Computed values

We ran DFT (r2SCAN) on TaNb$_{2}$Rh$_{3}$ (space group P4/mmm, tetragonal) and found that its formation energy per atom is -0.47 eV per atom.
When FeNiAu (space group Imm2, orthorhombic) is calculated with DFT (r2SCAN), the 450 nm reflectance is 58 %, the 550 nm reflectance is 65 %, the 633 nm reflectance is 65 % and the 650 nm reflectance is 66 %.
We ran DFT (r2SCAN) on KIn$_{4}$ (space group I4/mmm, tetragonal) and found that its DOS at E$_{F}$ is 0.24 per eV per atom.
When ZnInGa2 (space group P4/mmm) is calculated with DFT (r2SCAN), the 450 nm reflectance is 92 %, the 550 nm reflectance is 92 %, the 633 nm reflectance is 91 % and the 650 nm reflectance is 91 %.
When MgIn$_{2}$IrO$_{6}$ (space group R3, rhombohedral) is calculated with DFT (r2SCAN), the main component V$_{zz}$ of the EFG tensor at Mg is 0.46 ×10²¹ V/m², the η$_{Q}$(Mg) is 0.43, the size of the Mg NMR quadrupolar coupling C$_{Q}$ is 2.21 MHz and the highest NQR transition frequency for Mg is 0.640 MHz.
When CaPdAl$_{6}$ (space group P4/mmm, tetragonal) is calculated with DFT (r2SCAN), the stiffness coefficient c$_{11}$ is 144 GPa, the stiffness coefficient c$_{12}$ is 27.3 GPa, the stiffness coefficient c$_{13}$ is 65.8 GPa, the stiffness coefficient c$_{33}$ is 129 GPa, the stiffness coefficient c$_{44}$ is 48.2 GPa and the stiffness coefficient c$_{66}$ is 36.0 GPa.
When C10H8Er2N4O14S (space group C2/c) is calculated with r2SCAN+rVV10, the valence-band density-of-states effective mass is 4.4 m₀, the effective density of states at the valence band edge at 300 K is 2.3e+20 per cm³ and the energy separation ΔE to the next valence band is 0.00 eV.
We ran DFT (r2SCAN) on Hf$_{3}$ZrMn$_{2}$ (space group P4/mmm, tetragonal) and found that its mean Mn spin magnetic moment including the spin polarization it induces is 3.14 μB.
When Am$_{2}$O$_{2}$Br (space group C2/m, monoclinic) is calculated with DFT (r2SCAN), the Am 6d PDOS per atom integrated over occupied states is 1.1, the occupied Am 6d band center relative to the Fermi level is -4.95 eV, the Am 5f PDOS per atom integrated over occupied states is 6.5, the occupied Am 5f band center relative to the Fermi level is -0.65 eV, the O 2p PDOS per atom integrated over occupied states is 4.7 and the occupied O 2p band center relative to the Fermi level is -4.66 eV.
When Ba2MgGa3Al4 (space group P-4m2) is calculated with DFT (r2SCAN), the 450 nm reflectance is 61 %, the 550 nm reflectance is 59 %, the 633 nm reflectance is 59 % and the 650 nm reflectance is 58 %.
When LaMoBO$_{6}$ (space group P2$_{1}$, monoclinic) is calculated with hybrid DFT (HSE06), the calculated VBM–CBM gap is 5.11 eV.
When Li3Tb2DyS6 (space group C2/m) is calculated with DFT (r2SCAN), the volume per atom is 20.5 Å3/atom.
When Mg$_{3}$Pd$_{2}$In (space group P4/mmm, tetragonal) is calculated with DFT (r2SCAN), the Pd 4d PDOS per atom integrated over occupied states is 9.7, the occupied Pd 4d band center relative to the Fermi level is -3.28 eV, the In 5s PDOS per atom integrated over occupied states is 1.4, the occupied In 5s band center relative to the Fermi level is -5.54 eV, the In 5p PDOS per atom integrated over occupied states is 2.8 and the occupied In 5p band center relative to the Fermi level is -3.03 eV.
We ran DFT (r2SCAN) on Ba$_{4}$AgIn$_{2}$ (space group I4/mmm, tetragonal) and found that its mean net atomic charge of Ba from Bader analysis is 1.06 e, its mean net atomic charge of Ag from Bader analysis is -1.23 e and its mean net atomic charge of In from Bader analysis is -1.51 e.
When Li2Cu2HfS4 (space group C2/m) is calculated with DFT (r2SCAN), the electron mass parallel to the b-axis is 0.25 m₀, the c-axis electron effective mass is 0.52 m₀ and the electron effective mass perpendicular to the bc plane is 5.4 m₀.
We ran r2SCAN+rVV10 on the Mössbauer hyperfine parameters of 119Sn in Sn$_{5}$Se$_{6}$ (space group C2/m, monoclinic) and found that its ⟨δ⟩ relative to CaSnO$_{3}$ or SnO$_{2}$ is 3.23 mm/s.